[ωB97X-D3(BJ)] intermediate of the gas-phase ligand swap ZrF4 + Al(N(CH3)2)3 → Zr(N(CH3)2)F3 + Al(N(CH3)2)2F, spin singlet, original and newly formed bonds coexisting: Zr–F separation for the bond that undergoes scission in the reaction = 2.26 Å, Mayer bond order for the zirconium–fluorine bond that undergoes cleavage in the reaction = 0.29, Al–N separation for the bond that undergoes scission in the reaction = 1.88 Å, Mayer bond order for the aluminum–nitrogen bond that undergoes cleavage in the reaction = 0.73, r_Zr–N (bond formed during the reaction) = 2.37 Å, Zr-N Mayer bond order (bond formed by the reaction) = 0.42
[ωB97X-D3(BJ)] gas-phase ligand exchange between ZrF4 and SiH(CH3)3 to form ZrHF3 and SiF(CH3)3: R_Zr–F (reacting bond in reactant 1) = 1.90 Å, Zr–F Mayer bond order in the first reactant (reacting bond) = 0.92, Hirshfeld charge of Zr in the first reactant = 1.06 e, second reactant's reacting Si–H bond length = 1.49 Å, MBO of the reacting Si–H bond in reactant 2 = 0.94, Si Hirshfeld charge (reactant 2) = 0.36 e